compound, space group, method, remark, net magnetization [μ_B/atom]
Bi2Mg2Te5, P-3m1, r2SCAN+rVV10, -, 0.0
Ba(N3)2, P21/m, HSE06, -, 0.0
BaAg2O2, P6/mmm, r2SCAN+rVV10, -, 0.0
lithium thallium aluminum sulfide Li₂TlAlS₄, "I4̄2m, #121", r2SCAN+rVV10, -, 0.0
calcium magnesium platinum oxide CaMgPt₂O₆, "C2/m, #12", r2SCAN, -, 0.0
TlPb2S2F, P3m1, rev-vdW-DF2, -, 0.0
niobium molybdenum boride Nb₂MoB, "Cmcm, #63", r2SCAN, -, 0.0
potassium scandium telluride KScTe₂, "P3m1, #156", r2SCAN+rVV10, -, 0.0
strontium zinc oxide SrZn₄O₅, "Amm2, #38", HSE06, -, 0.0
WOBr₃ (tungsten(V) oxytribromide), "P2₁/c, #14", r2SCAN, -, 0.0
neodymium thorium carbide Nd₃Th₂C₄, "Immm, #71", r2SCAN, 4f moments left out, 0.1
SrCa2Pt, Cmcm, r2SCAN, -, 0.0
Pb₂SbCl, "R3̄m, #166", r2SCAN+rVV10, -, 0.0
thallium lanthanum telluride TlLaTe₂, "R3̄m, #166", r2SCAN+rVV10, -, 0.0
Cd3I4BrCl, Pmmn, r2SCAN+rVV10, -, 0.0
spinel CdGa2O4, Fd-3m, HSE06, -, 0.0